Simulation summary

Task: estimate the r2SCAN result for Be2MnO3 (Imm2).
Answer: density ρ 3.97 g cm⁻³, formation energy ΔE_cp relative to the most competing phases 84 meV/atom and cohesive energy 5.76 eV atom⁻¹

Q: What does PBE give for PbAs2S4 (#1)?
A: The density ρ is 3.81 g cm⁻³, the formation energy ΔE_cp relative to the most competing phases is 44 meV/atom and the cohesive energy is 3.23 eV atom⁻¹.
As measured, PbAs2S4 (sartorite, P21/c) has a density of 5.1 g/cm³ (single crystal).